TmAuGe in P63mc / DFT-HSE06 / maximum spin magnetic moment on a single atom: 1.985 μ_B
Gd3AsO7 in C2221 / DFT-PBEsol / maximum spin magnetic moment on a single atom: 6.774 μ_B
Rb2MgMnF6 in Fm-3m, spins ferromagnetic / DFT-HSE06 / maximum spin magnetic moment on a single atom: 4.647 μ_B
chromium palladium telluride (Cr₂PdTe₆) in #162, -0.5% uniaxial strain along [11-20] / DFT-HSE06 / maximum spin magnetic moment on a single atom: 3.157 μ_B
BaVS₃ (barium vanadium sulfide) in #221, at 2 GPa / mBEEF (remark: doubtful) / maximum spin magnetic moment on a single atom: 1.343 μ_B
Li₂MoF₆ (lithium hexafluoromolybdate(IV)) in #149, -0.5% biaxial strain in the (0001) plane / DFT-r2SCAN / maximum spin magnetic moment on a single atom: 1.705 μ_B / energy relative to the unstrained structure: -14.35 meV per atom / mean in-plane stress (negative in compression): -0.390 GPa
ReCo3 in P63/mmc, on the lattice of ReIr3 / LDA+SOC / maximum spin magnetic moment on a single atom: 0.664 μ_B / maximum magnitude of the site-projected orbital moment: 0.060 μ_B
CePt₂Al₂ intermetallic in #129 / r²SCAN+SOC / maximum spin magnetic moment on a single atom: 0.826 μ_B / maximum magnitude of the site-projected orbital moment: 0.226 μ_B